DFT results

At the ωB97M-V//r2SCAN+rVV10 level, tetrakis(ethylmethylamido)hafnium adsorbed on amorphous SiO2 with 4.1 Si-CH3 per nm² (1.45 nm² cell) (remark: not checked against measurements; one patch of a glass that a learned potential made; the slab may have a lower form) shows a ΔE_ads for the molecularly adsorbed state (negative = stable) of -0.98 eV. At the optB88-vdW//r2SCAN+rVV10 level, HfCl4 adsorbed on a full inhibitor layer of trimethoxy(propyl)silane (bound by Si(nPr)(OMe)3 → SiC5H13O2* + CH3O*; 1.7 per nm²), less one molecule per cell, on bare TiN(100) slab (A = 1.78 nm² per cell) (remark: not checked against measurements; its electronic state is in doubt) shows a ΔE_ads for the molecularly adsorbed state (negative = stable) of -3.39 eV. At the optB88-vdW//r2SCAN+rVV10 level, (cyclopentadienyl)trimethoxohafnium adsorbed on a full inhibitor layer of butanethiol (bound by BuSH → C4H9S* + ½ H2; 6.1 per nm²) on pristine W(110) (A = 1.48 nm² per cell) (remark: not checked against measurements) shows a ΔE_ads for the molecularly adsorbed state (negative = stable) of -0.59 eV. According to r2SCAN+rVV10, bis(ethylcyclopentadienyl)ruthenium adsorbed on a full inhibitor layer of aniline (bound by aniline + OH* → C6H6N* + H2O; 4.6 per nm²) on hydroxylated monoclinic HfO2(-111), with 2.3 terminal OH and 2.3 bridging OH per nm² (1.31 nm² cell) (remark: not checked against measurements) has a ΔE_ads for the molecularly adsorbed state (negative = stable) of -0.63 eV.